Relaxed structures from a DFT study of interstitial Li at the As core of the 90° Shockley partial in GaAs (F-43m)

They can include metastable forms and reference structures, such as a clean host or a free molecule. Learned potentials proposed many of the starting structures, and made any amorphous part.

The defect in the dipole's cell (As288Ga288Li, net moment 1 μB), relaxed in r2SCAN:
577
Lattice="19.6274 -19.6999 0.0151 21.968 19.6999 -0.0305 0 0 16.0337" pbc="T T T"
Ga 22.724 -15.996 0.009
As 22.625 -13.539 0.008
Ga 18.005 -12.709 0.01
As 10.98 -10.252 0.018
As 17.969 -10.25 0.009
As 24.879 -10.236 0.004
Ga 20.289 -9.436 0.009
As 20.318 -6.98 0.012
As 27.2 -6.99 0.006
Ga 22.633 -6.159 0.011
Ga 29.506 -6.206 0.025
Ga 8.595 -6.113 0.016
Ga 15.702 -6.14 0.003
As 29.561 -3.752 0.029
As 8.502 -3.658 0.016
As 15.827 -3.684 -0.001
As 22.741 -3.702 0.014
Ga 3.811 -2.864 0.011
Ga 18.185 -2.871 0.007
Ga 25.053 -2.876 0.012
As 18.521 -0.426 0.007
As 25.352 -0.428 -0.003
Ga 1.111 0.416 0.017
Ga 20.838 0.42 -0.004
As 28.142 2.834 0.003
As 35.453 2.823 0.004
As 21.137 2.868 0.004
As 14.358 2.999 -0.006
Ga 16.64 3.748 0.005
Ga 23.465 3.707 0.005
Ga 37.765 3.714 -0.017
As 30.595 6.113 0.026
As 16.71 6.183 0.008
As 23.578 6.162 0.003
Ga 19.002 6.989 0.001
Ga 25.903 6.981 0.007
Ga 32.94 6.96 -0.002
As 12.133 9.411 -0.012
As 19.023 9.436 0.001
As 25.945 9.44 -0.001
Ga 14.429 10.203 0.024
Ga 21.318 10.264 -0.007
Ga 28.27 10.265 0.009
As 21.281 12.719 -0.014
As 28.246 12.728 -0.009
Ga 16.689 13.462 -0.013
Ga 23.583 13.544 -0.016
As 23.475 15.999 -0.027
Ga 18.856 16.795 -0.024
As 3.451 -0.414 0.075
Ga 7.908 0.399 0.058
Ga 30.588 3.637 0.114
As 14.405 12.642 0.06
Ga 31.868 -3.015 0.186
Ga 13.883 0.618 0.273
As 32.413 -0.62 0.661
Ga 11.64 0.61 1.306
As 34.705 -0.613 1.723
Ga 12.178 -6.048 1.944
As 12.239 -3.567 1.853
As 10.968 2.931 1.898
Ga 8.704 7.01 1.948
As 16.987 -16.816 2.007
Ga 19.291 -15.983 2.013
As 19.173 -13.531 2.011
As 26.046 -13.506 1.99
Ga 14.474 -12.742 2.013
Ga 21.479 -12.714 2.011
As 14.466 -10.261 2.008
As 21.44 -10.26 2.01
As 28.306 -10.259 1.993
Ga 30.616 -9.511 2.004
Ga 9.816 -9.386 2.028
Ga 16.802 -9.433 2.016
Ga 23.742 -9.433 2.011
As 30.606 -7.085 2.012
As 16.836 -6.966 2.022
As 23.767 -6.982 2.012
As 9.828 -6.895 2.015
Ga 19.173 -6.155 2.018
Ga 26.072 -6.176 2.008
As 5.026 -3.668 2.023
As 19.293 -3.696 2.027
As 26.158 -3.72 2.009
Ga 35.103 -3.03 1.993
Ga 21.626 -2.864 2.018
Ga 28.461 -2.93 2.022
Ga 14.681 -2.809 1.983
As 28.739 -0.47 1.958
As 21.91 -0.412 2.022
Ga 17.493 0.409 2.04
Ga 24.241 0.427 1.997
Ga 39.295 0.433 1.971
As 4.238 2.872 1.998
As 17.714 2.865 2.01
As 24.616 2.871 2.007
Ga 34.158 3.579 2.002
Ga 20.015 3.697 2.013
Ga 26.981 3.684 2.045
Ga 6.492 3.754 1.961
Ga 13.211 3.819 1.972
As 27.081 6.147 2.008
As 34.101 6.077 1.992
As 13.269 6.237 2.004
As 20.126 6.152 2.007
Ga 29.431 6.95 2.044
Ga 15.574 6.981 2.012
Ga 22.431 6.988 2.008
As 15.582 9.416 2.023
As 22.471 9.445 2.001
As 29.461 9.435 2.012
Ga 17.87 10.237 2.006
Ga 24.784 10.274 2.002
As 17.834 12.684 2.001
As 24.761 12.734 1.993
Ga 20.118 13.521 1.992
Ga 27.078 13.572 1.998
As 20.012 15.974 1.978
Ga 22.29 16.815 1.977
As 21.973 19.272 1.984
Ga 32.89 -6.302 2.104
Ga 7.346 -2.79 2.062
As 15.204 -0.4 2.065
Ga 4.65 0.424 2.064
As 31.709 2.761 2.136
As 32.853 -3.87 2.212
As 7.032 -0.337 2.203
Ga 31.003 0.382 2.398
As 11.751 -0.361 3.635
Ga 11.19 -2.749 3.914
As 38.088 -0.429 3.901
Ga 27.636 0.39 3.933
Ga 35.706 0.413 3.85
Ga 9.857 3.801 3.927
As 9.846 6.233 3.945
As 20.442 -16.823 4.015
Ga 22.734 -15.994 4.02
As 15.679 -13.541 4.011
As 22.62 -13.544 4.015
Ga 18.003 -12.716 4.013
Ga 24.911 -12.722 4.01
As 10.981 -10.259 4.024
As 17.972 -10.258 4.014
As 24.866 -10.276 4.012
Ga 27.161 -9.479 4.002
Ga 13.305 -9.385 4.004
Ga 20.292 -9.441 4.014
As 20.327 -6.984 4.016
As 27.157 -7.046 4.012
As 13.322 -6.897 3.984
Ga 29.466 -6.336 4.014
Ga 22.64 -6.156 4.015
Ga 15.679 -6.109 4.025
Ga 8.673 -5.998 4.026
As 29.455 -3.921 4.006
As 36.239 -3.768 4.014
As 22.755 -3.7 4.015
As 15.772 -3.644 4.037
As 8.699 -3.492 4.03
Ga 3.787 -2.876 4.016
Ga 18.152 -2.851 4.03
Ga 25.069 -2.878 4.012
As 3.449 -0.421 4.017
As 25.33 -0.423 4
Ga 1.135 0.423 3.994
As 28.147 2.819 4.04
As 14.283 2.869 3.961
As 21.146 2.871 4.017
As 35.42 2.856 3.983
As 7.573 2.998 3.991
Ga 16.578 3.679 4.007
Ga 23.475 3.71 4.014
Ga 37.758 3.702 3.971
As 16.681 6.133 4.013
As 23.59 6.169 4.009
Ga 32.939 6.949 4.005
Ga 12.136 7.015 4.006
Ga 18.978 6.959 4.009
Ga 25.919 6.994 4.011
As 12.129 9.442 4.013
As 19.011 9.411 4.006
As 25.968 9.462 4.002
Ga 14.438 10.191 4.033
Ga 21.307 10.249 4.005
Ga 28.298 10.307 4.008
As 21.273 12.704 3.996
As 28.306 12.789 3.996
Ga 16.688 13.481 4.01
Ga 23.573 13.532 3.994
As 23.46 15.986 3.983
Ga 18.854 16.817 3.97
As 18.496 -0.407 4.094
Ga 14.049 0.395 4.052
Ga 20.835 0.421 4.056
Ga 30.567 3.612 4.127
As 30.595 6.099 4.067
As 14.424 12.62 4.066
Ga 31.667 -3.049 4.216
Ga 8.07 0.61 4.29
As 31.147 -0.642 4.727
Ga 10.307 0.6 5.33
As 28.863 -0.621 5.786
As 34.796 -0.478 5.895
Ga 39.255 0.42 5.92
As 10.939 2.923 5.909
As 16.962 -16.824 6.009
Ga 19.275 -15.995 6.017
As 19.163 -13.54 6.02
As 26.044 -13.503 6.028
Ga 14.511 -12.698 6.015
Ga 21.472 -12.722 6.021
As 21.433 -10.267 6.021
As 28.309 -10.26 6.007
As 14.486 -10.231 6.005
Ga 30.61 -9.484 6.033
Ga 9.816 -9.388 6.027
Ga 16.819 -9.421 6.016
Ga 23.735 -9.443 6.015
As 30.603 -7.054 6.042
As 16.855 -6.963 6.013
As 23.757 -6.993 6.02
As 9.827 -6.898 6.027
Ga 19.189 -6.152 6.019
Ga 26.062 -6.202 6.019
Ga 12.174 -6.05 6.008
As 26.129 -3.755 6.022
As 5 -3.698 6.012
As 19.315 -3.697 6.018
As 12.225 -3.564 6.008
Ga 28.43 -3.026 5.995
Ga 21.651 -2.865 6.023
Ga 35.081 -2.944 5.999
Ga 7.306 -2.81 6.013
As 21.979 -0.417 6.035
Ga 24.299 0.435 6.024
As 4.234 2.878 6.013
As 17.691 2.863 6.02
As 24.616 2.882 6.021
Ga 13.229 3.713 5.975
Ga 20.008 3.688 6.016
Ga 26.971 3.698 6.012
Ga 34.236 3.692 6.024
Ga 6.499 3.756 6.02
As 20.12 6.147 6.015
As 13.255 6.162 5.995
As 27.076 6.16 6.018
As 34.157 6.155 6.004
Ga 8.709 7.002 5.967
Ga 15.554 6.953 6.017
Ga 22.429 6.979 6.012
Ga 29.417 6.98 6.041
As 15.576 9.393 6.032
As 22.467 9.436 6.009
As 29.455 9.455 6.018
Ga 17.868 10.218 6.009
Ga 24.781 10.259 6.007
As 17.841 12.665 6.001
As 24.751 12.717 5.998
Ga 20.117 13.528 5.996
Ga 27.066 13.55 5.994
As 20.01 15.986 5.978
Ga 22.291 16.826 5.983
As 21.979 19.286 5.961
Ga 32.9 -6.296 6.079
As 32.87 -3.862 6.142
Ga 14.636 -2.78 6.063
As 6.751 -0.401 6.095
Ga 4.473 0.415 6.055
Ga 17.307 0.42 6.088
As 31.911 2.821 6.13
As 14.918 -0.331 6.206
Ga 32.563 0.432 6.395
As 10.197 -0.387 7.639
Ga 10.813 -2.773 7.915
Ga 27.903 0.405 7.945
Ga 35.933 0.385 7.867
Ga 9.871 3.771 7.929
As 20.432 -16.825 8.024
Ga 22.724 -15.995 8.026
As 15.683 -13.529 8.022
As 22.625 -13.538 8.025
Ga 18.006 -12.707 8.027
Ga 24.907 -12.678 8.019
As 10.982 -10.246 8.034
As 17.972 -10.247 8.026
As 24.88 -10.234 8.021
Ga 13.317 -9.411 8.013
Ga 20.293 -9.432 8.026
Ga 27.184 -9.435 8.011
As 20.327 -6.974 8.028
As 27.203 -6.987 8.024
As 13.355 -6.939 7.991
Ga 22.645 -6.151 8.028
Ga 29.508 -6.2 8.042
Ga 8.595 -6.113 8.033
Ga 15.705 -6.137 8.02
As 36.237 -3.797 7.983
As 8.502 -3.657 8.034
As 15.83 -3.682 8.017
As 22.768 -3.691 8.029
As 29.562 -3.743 8.039
Ga 3.811 -2.864 8.028
Ga 18.19 -2.868 8.026
Ga 25.09 -2.866 8.027
As 18.529 -0.423 8.027
As 25.507 -0.422 7.961
As 38.231 -0.437 7.956
Ga 1.109 0.417 8.034
Ga 20.85 0.42 8.017
As 28.193 2.85 7.985
As 35.45 2.825 8.004
As 7.628 2.879 8.001
As 21.14 2.87 8.023
As 14.356 3 8.012
Ga 23.47 3.708 8.021
Ga 37.76 3.713 7.995
Ga 16.638 3.751 8.023
As 30.604 6.114 8.033
As 9.839 6.205 7.966
As 16.708 6.185 8.025
As 23.58 6.163 8.021
Ga 12.136 6.981 7.997
Ga 19 6.992 8.019
Ga 25.909 6.976 8.022
Ga 32.942 6.967 8.007
As 12.131 9.412 8.009
As 19.022 9.438 8.019
As 25.947 9.437 8.017
Ga 14.432 10.193 8.034
Ga 21.317 10.266 8.011
Ga 28.27 10.267 8.022
As 21.28 12.72 8.003
As 28.245 12.729 8.008
Ga 16.689 13.46 7.998
Ga 23.582 13.545 8.002
As 23.475 16 7.99
Ga 18.855 16.798 7.984
As 3.449 -0.414 8.093
Ga 7.908 0.398 8.076
Ga 30.592 3.632 8.078
As 14.41 12.627 8.065
Ga 31.877 -3.027 8.199
Ga 13.879 0.619 8.293
As 32.447 -0.633 8.652
Ga 11.638 0.611 9.325
As 34.722 -0.624 9.734
As 12.239 -3.566 9.87
As 10.967 2.932 9.916
As 16.984 -16.816 10.019
Ga 19.289 -15.983 10.029
As 19.173 -13.531 10.028
As 26.046 -13.505 10.008
Ga 14.48 -12.736 10.027
Ga 21.48 -12.712 10.028
As 14.47 -10.256 10.024
As 21.443 -10.257 10.027
As 28.305 -10.256 10.011
Ga 30.612 -9.502 10.025
Ga 9.818 -9.383 10.042
Ga 16.806 -9.429 10.032
Ga 23.746 -9.429 10.029
As 30.602 -7.074 10.036
As 16.842 -6.962 10.038
As 23.775 -6.976 10.03
As 9.829 -6.894 10.032
Ga 19.18 -6.151 10.034
Ga 26.081 -6.166 10.028
Ga 12.179 -6.047 9.96
As 5.024 -3.668 10.041
As 19.307 -3.691 10.041
As 26.183 -3.708 10.032
Ga 35.118 -3.041 10.001
Ga 21.645 -2.859 10.03
Ga 14.682 -2.808 9.999
As 28.825 -0.458 10.012
As 21.971 -0.41 10.016
Ga 24.332 0.418 9.975
Ga 39.28 0.43 9.977
As 4.238 2.873 10.015
As 17.714 2.868 10.026
As 24.635 2.869 10.017
Ga 34.165 3.588 10.003
Ga 20.016 3.699 10.028
Ga 27 3.671 9.994
Ga 6.492 3.755 9.978
Ga 13.209 3.82 9.99
As 27.09 6.139 10.023
As 34.109 6.085 10.001
As 13.268 6.238 10.022
As 20.125 6.154 10.023
Ga 8.703 7.012 9.966
Ga 15.573 6.983 10.03
Ga 22.431 6.989 10.023
Ga 29.435 6.956 10.04
As 15.58 9.417 10.041
As 22.47 9.446 10.018
As 29.462 9.44 10.025
Ga 17.868 10.239 10.023
Ga 24.784 10.274 10.017
As 17.832 12.686 10.017
As 24.76 12.734 10.01
Ga 20.115 13.523 10.008
Ga 27.078 13.572 10.015
As 20.007 15.976 9.991
Ga 22.286 16.816 9.992
As 21.963 19.273 9.996
Ga 32.899 -6.328 10.107
Ga 28.492 -2.915 10.05
Ga 7.345 -2.79 10.08
As 15.204 -0.399 10.08
Ga 4.649 0.424 10.081
Ga 17.492 0.411 10.054
As 31.729 2.783 10.11
As 32.882 -3.909 10.199
As 7.031 -0.337 10.22
Ga 31.12 0.394 10.4
As 11.751 -0.361 11.652
Ga 11.19 -2.749 11.931
As 38.088 -0.431 11.919
Ga 35.704 0.403 11.87
Ga 9.856 3.802 11.944
As 20.441 -16.822 12.031
Ga 22.733 -15.992 12.037
As 15.679 -13.542 12.027
As 22.621 -13.542 12.032
Ga 18.003 -12.717 12.03
Ga 24.913 -12.717 12.027
As 10.985 -10.253 12.04
As 17.973 -10.258 12.031
As 24.87 -10.269 12.03
Ga 27.165 -9.466 12.021
Ga 13.309 -9.381 12.02
Ga 20.293 -9.44 12.031
As 20.329 -6.983 12.032
As 27.166 -7.03 12.033
As 13.324 -6.894 12
Ga 29.47 -6.292 12.038
Ga 22.643 -6.153 12.032
Ga 15.682 -6.107 12.04
Ga 8.673 -5.999 12.042
As 29.496 -3.872 12.043
As 36.239 -3.77 12.034
As 22.763 -3.698 12.031
As 8.699 -3.492 12.047
Ga 3.784 -2.876 12.033
Ga 25.079 -2.875 12.032
Ga 18.157 -2.85 12.04
As 3.444 -0.421 12.033
As 25.355 -0.423 12.015
Ga 27.683 0.343 12.02
Ga 1.129 0.422 12.008
Ga 20.857 0.419 12.045
As 28.149 2.83 12.045
As 35.421 2.85 11.988
As 14.283 2.869 11.977
As 21.151 2.87 12.027
As 7.573 2.999 12.008
Ga 16.578 3.682 12.023
Ga 23.482 3.704 12.023
Ga 37.76 3.699 11.987
As 16.68 6.136 12.031
As 9.845 6.234 11.962
As 23.592 6.165 12.021
Ga 12.135 7.017 12.023
Ga 18.978 6.961 12.026
Ga 25.92 6.991 12.021
Ga 32.954 6.958 12.014
As 12.128 9.444 12.029
As 19.009 9.413 12.023
As 25.968 9.46 12.017
Ga 21.305 10.251 12.021
Ga 28.298 10.305 12.023
As 21.271 12.706 12.013
As 28.306 12.788 12.013
Ga 16.687 13.48 12.027
Ga 23.571 13.533 12.01
As 23.456 15.987 11.999
Ga 18.853 16.816 11.987
As 15.775 -3.642 12.05
As 18.512 -0.406 12.097
Ga 14.049 0.395 12.067
Ga 30.604 3.667 12.083
As 30.602 6.132 12.077
Ga 14.438 10.193 12.054
As 14.422 12.62 12.087
Ga 31.747 -3.038 12.189
Ga 8.07 0.61 12.307
As 31.357 -0.66 12.588
Ga 10.307 0.6 13.347
As 34.855 -0.479 13.948
Ga 39.253 0.417 13.94
As 10.939 2.923 13.925
As 16.961 -16.826 14.027
Ga 19.274 -15.996 14.034
As 19.163 -13.541 14.038
As 26.045 -13.502 14.045
Ga 14.513 -12.701 14.032
Ga 21.472 -12.722 14.038
As 21.433 -10.267 14.038
As 28.31 -10.257 14.023
As 14.485 -10.234 14.021
Ga 30.61 -9.477 14.048
Ga 9.818 -9.389 14.044
Ga 16.818 -9.424 14.033
Ga 23.735 -9.441 14.032
As 16.852 -6.965 14.029
As 23.756 -6.991 14.039
As 9.827 -6.899 14.044
Ga 19.186 -6.154 14.034
Ga 26.06 -6.192 14.038
Ga 12.175 -6.05 14.025
As 5 -3.698 14.028
As 19.31 -3.699 14.031
As 26.132 -3.746 14.048
As 12.226 -3.564 14.023
Ga 28.433 -2.997 14.036
Ga 21.645 -2.868 14.034
Ga 35.091 -2.949 14.028
Ga 7.306 -2.81 14.03
As 28.84 -0.599 13.962
As 21.962 -0.419 14.04
Ga 24.275 0.43 14.026
Li 29.562 1.77 14.036
As 4.234 2.878 14.029
As 17.693 2.863 14.033
As 24.611 2.877 14.035
Ga 13.23 3.712 13.991
Ga 20.01 3.686 14.028
Ga 26.958 3.712 14.035
Ga 34.285 3.693 14.04
Ga 6.499 3.757 14.037
As 20.121 6.145 14.029
As 13.256 6.162 14.011
As 27.072 6.168 14.035
As 34.154 6.152 14.022
Ga 8.709 7.004 13.983
Ga 15.553 6.956 14.036
Ga 22.43 6.977 14.025
As 22.467 9.434 14.023
As 29.456 9.454 14.036
Ga 17.867 10.22 14.027
Ga 24.781 10.258 14.021
As 17.838 12.666 14.021
As 24.751 12.717 14.013
Ga 20.115 13.528 14.014
Ga 27.065 13.548 14.011
As 20.007 15.986 13.998
Ga 22.289 16.826 14.001
As 21.979 19.286 13.978
As 30.605 -7.047 14.057
Ga 32.901 -6.286 14.102
Ga 14.638 -2.781 14.077
As 6.75 -0.401 14.111
Ga 4.471 0.415 14.07
Ga 17.315 0.418 14.094
Ga 29.414 6.98 14.062
As 15.574 9.398 14.054
As 32.875 -3.854 14.164
As 14.924 -0.331 14.218
As 31.927 2.827 14.158
Ga 32.609 0.398 14.376
As 10.197 -0.387 15.655
Ga 10.814 -2.774 15.931
Ga 35.962 0.388 15.915
Ga 9.872 3.771 15.945
As 20.432 -16.825 16.04
As 15.682 -13.53 16.041
Ga 24.907 -12.679 16.036
Ga 13.315 -9.415 16.03
Ga 27.182 -9.437 16.027
As 13.353 -6.943 16.007
As 36.236 -3.797 16.015
As 38.25 -0.438 15.988
Ga 27.701 0.352 15.958
As 7.629 2.879 16.017
As 9.841 6.205 15.981
Ga 12.138 6.98 16.012
